## the reaction Zn(iPr-amd)(C2H5)* → Zn(iPr-amd)* + C2H5* on Co(0001), iPr-amd: N,N'-diisopropylacetamidinate
rev-vdW-DF2 results
Zn–C distance in the transition state, breaking bond: 2.32 angstrom
transition-state imaginary-mode wavenumber with immobile slab atoms, sign dropped: 88 cm^-1
total net Bader charge of the adsorbed species in the TS geometry: -0.20 e
zero-point vibrational energy correction to the forward reaction barrier: -0.04 eV